{"compound": "monoclinic zirconium dioxide", "space_group": "P21/c", "system": "Ge at the Zr position adjacent to Hf at the Zr position, charge +1, spin 1/2, about C1 symmetry, nucleus: Zr with 7 O at 2.03 to 2.22 Å, 2.22 Å from the atom with the most spin", "method": "DD-PBE0 on HSE06 geometries", "quadrupole coupling eQVzz/h of ⁹¹Zr [MHz]": -35.9, "net spin on the atom (in its Voronoi cell) [electrons]": -0.011}